DFT results

Within r2SCAN+rVV10, hexagonal Mn<sub>4</sub>AlC<sub>2</sub>As [P-6m2] (no spin) is found to have a cell volume per atom of 10.6 Å^3/atom.